1. LaAuZn3 (space group I4mm): DFT-r2SCAN n(La 5d) per atom summed over filled states 2.5, band center ε_5d − EF of occupied La states -2.23 eV, n(La 4f) per atom summed over filled states 0.2, band center ε_4f − EF of occupied La states -1.58 eV, n(Au 5d) per atom summed over filled states 9.7, band center ε_5d − EF of occupied Au states -4.95 eV
2. rhombohedral Tl₂CaMgBr₆ (space group R3̄): r2SCAN+rVV10 n(Tl 6s) per atom summed over filled states 2.0, normalized first moment of the occupied Tl 6s projected density of states about the VBM -3.25 eV, n(Tl 6p) per atom summed over filled states 0.8, n(Br 4p) per atom summed over filled states 5.6, normalized first moment of the occupied Br 4p projected density of states about the VBM -1.48 eV
3. CsVS2 (space group C2/c): r2SCAN+rVV10 n(Cs 5p) per atom summed over filled states 6.0, normalized first moment of the occupied Cs 5p projected density of states about the VBM -9.08 eV, n(V 3d) per atom summed over filled states 3.9, normalized first moment of the occupied V 3d projected density of states about the VBM -2.16 eV, n(S 3p) per atom summed over filled states 4.8, normalized first moment of the occupied S 3p projected density of states about the VBM -3.53 eV
4. monoclinic GaTi₅S₈ (space group Cm): DFT-r2SCAN n(Ga 4s) per atom summed over filled states 1.8, band center ε_4s − EF of occupied Ga states -4.62 eV, n(Ga 4p) per atom summed over filled states 1.0, n(Ti 3d) per atom summed over filled states 2.8, band center ε_3d − EF of occupied Ti states -3.10 eV, n(S 3p) per atom summed over filled states 4.6
5. trigonal ScInSnF₆ (space group P3m1): r2SCAN+rVV10 n(Sc 3d) per atom summed over filled states 1.0, normalized first moment of the occupied Sc 3d projected density of states about the VBM -5.35 eV, n(In 5s) per atom summed over filled states 1.8, normalized first moment of the occupied In 5s projected density of states about the VBM -0.91 eV, n(In 5p) per atom summed over filled states 0.5, normalized first moment of the occupied In 5p projected density of states about the VBM -3.97 eV
6. alpha-CuInSe₂: DFT-r2SCAN n(Cu 3d) per atom summed over filled states 9.8, band center ε_3d − EF of occupied Cu states -1.83 eV, n(In 5s) per atom summed over filled states 1.1, band center ε_5s − EF of occupied In states -6.63 eV, n(In 5p) per atom summed over filled states 1.5, n(Se 4p) per atom summed over filled states 4.7
7. triclinic Y₂Cr₃O₁₂ (space group P1̄): DFT-r2SCAN n(Y 4d) per atom summed over filled states 1.0, normalized first moment of the occupied Y 4d projected density of states about the VBM -3.24 eV, n(Cr 3d) per atom summed over filled states 3.9, normalized first moment of the occupied Cr 3d projected density of states about the VBM -3.96 eV, n(O 2p) per atom summed over filled states 4.7, normalized first moment of the occupied O 2p projected density of states about the VBM -2.38 eV
8. tetragonal VNi₆Ga (space group P4/mmm): DFT-r2SCAN n(Ga 4p) per atom summed over filled states 2.6, band center ε_4p − EF of occupied Ga states -4.43 eV
9. rhombohedral NaIn₂PuBr₆ (space group R3): r2SCAN+U n(In 5s) per atom summed over filled states 1.9, normalized first moment of the occupied In 5s projected density of states about the VBM -2.10 eV, n(In 5p) per atom summed over filled states 0.7, n(Pu 6d) per atom summed over filled states 1.9, n(Pu 5f) per atom summed over filled states 5.3, normalized first moment of the occupied Pu 5f projected density of states about the VBM -0.65 eV
10. Ti4C3As (space group P63/mmc): DFT-r2SCAN n(As 4p) per atom summed over filled states 3.7, band center ε_4p − EF of occupied As states -3.68 eV
11. Y2NiPt3In2 (space group P3m1): DFT-r2SCAN n(Y 4d) per atom summed over filled states 2.0, band center ε_4d − EF of occupied Y states -2.74 eV, n(Ni 3d) per atom summed over filled states 8.9, band center ε_3d − EF of occupied Ni states -1.34 eV, n(Pt 5d) per atom summed over filled states 9.0, band center ε_5d − EF of occupied Pt states -3.32 eV
12. MgIrF6 (space group R-3): DFT-r2SCAN n(Ir 5d) per atom summed over filled states 6.4, normalized first moment of the occupied Ir 5d projected density of states about the VBM -3.24 eV, n(F 2p) per atom summed over filled states 5.6, normalized first moment of the occupied F 2p projected density of states about the VBM -4.67 eV
13. Co2Si3P (space group P-4m2): DFT-r2SCAN n(Co 3d) per atom summed over filled states 8.1, band center ε_3d − EF of occupied Co states -2.57 eV, n(Si 3p) per atom summed over filled states 2.7, band center ε_3p − EF of occupied Si states -4.99 eV, n(P 3p) per atom summed over filled states 3.5, band center ε_3p − EF of occupied P states -5.56 eV
14. orthorhombic RhGa₂Al (space group Cmcm): DFT-r2SCAN n(Al 3p) per atom summed over filled states 1.8, band center ε_3p − EF of occupied Al states -4.64 eV
15. triclinic CdP₄O₁₁ (space group P1̄): DFT-r2SCAN n(Cd 4d) per atom summed over filled states 10, normalized first moment of the occupied Cd 4d projected density of states about the VBM -5.21 eV, n(P 3p) per atom summed over filled states 1.1, normalized first moment of the occupied P 3p projected density of states about the VBM -6.05 eV, n(O 2p) per atom summed over filled states 4.9, normalized first moment of the occupied O 2p projected density of states about the VBM -3.20 eV
16. Y3Mn2N6 (space group I4/mmm): DFT-r2SCAN n(Y 4d) per atom summed over filled states 1.4, band center ε_4d − EF of occupied Y states -3.19 eV, n(Mn 3d) per atom summed over filled states 5.1, band center ε_3d − EF of occupied Mn states -3.59 eV, n(N 2p) per atom summed over filled states 4.1, band center ε_2p − EF of occupied N states -3.27 eV
17. cubic Zr₆Ir₇Ga₁₆ (space group Fm3̄m): DFT-r2SCAN n(Zr 4d) per atom summed over filled states 3.1, band center ε_4d − EF of occupied Zr states -2.03 eV, n(Ir 5d) per atom summed over filled states 8.1, band center ε_5d − EF of occupied Ir states -3.05 eV, n(Ga 4s) per atom summed over filled states 1.0, band center ε_4s − EF of occupied Ga states -7.33 eV
18. rhombohedral Ba₂MnNbS₆ (space group R3̄m): DFT-r2SCAN n(Ba 5p) per atom summed over filled states 6.0, band center ε_5p − EF of occupied Ba states -12.98 eV, n(Mn 3d) per atom summed over filled states 5.3, band center ε_3d − EF of occupied Mn states -3.44 eV, n(Nb 4d) per atom summed over filled states 3.8, n(S 3p) per atom summed over filled states 4.9
19. Tl2Ba3I8 (space group C2/m): r2SCAN+rVV10 n(Tl 6s) per atom summed over filled states 2.0, normalized first moment of the occupied Tl 6s projected density of states about the VBM -3.77 eV, n(Tl 6p) per atom summed over filled states 0.9, n(Ba 5p) per atom summed over filled states 6.0, normalized first moment of the occupied Ba 5p projected density of states about the VBM -12.33 eV, n(I 5p) per atom summed over filled states 5.6
20. monoclinic C₄H₁₆Cl₄CuN₂O₂ (space group C2/c): r2SCAN+rVV10 n(C 2p) per atom summed over filled states 2.9, normalized first moment of the occupied C 2p projected density of states about the VBM -5.37 eV, n(O 2p) per atom summed over filled states 5.0, normalized first moment of the occupied O 2p projected density of states about the VBM -4.06 eV, n(Cl 3p) per atom summed over filled states 5.6, normalized first moment of the occupied Cl 3p projected density of states about the VBM -1.64 eV
21. MnPd8Zn2 (space group C2/m): DFT-r2SCAN n(Mn 3d) per atom summed over filled states 5.4, band center ε_3d − EF of occupied Mn states -3.00 eV, n(Pd 4d) per atom summed over filled states 9.4, band center ε_4d − EF of occupied Pd states -2.58 eV, n(Zn 3d) per atom summed over filled states 10, band center ε_3d − EF of occupied Zn states -7.05 eV
22. rhombohedral EuGdSe₂ (space group R3̄m): r2SCAN+rVV10 n(Se 4p) per atom summed over filled states 4.5, band center ε_4p − EF of occupied Se states -4.58 eV
23. cubic RaCl₂ (space group Fm3̄m): r2SCAN+rVV10 n(Cl 3p) per atom summed over filled states 5.8, normalized first moment of the occupied Cl 3p projected density of states about the VBM -0.72 eV
24. triclinic C₁₃H₁₇ClN₄O₃ (space group P1̄): r2SCAN+rVV10 n(C 2p) per atom summed over filled states 2.7, normalized first moment of the occupied C 2p projected density of states about the VBM -5.04 eV, n(H 1s) per atom summed over filled states 0.7, normalized first moment of the occupied H 1s projected density of states about the VBM -5.47 eV, n(O 2p) per atom summed over filled states 4.4, normalized first moment of the occupied O 2p projected density of states about the VBM -3.42 eV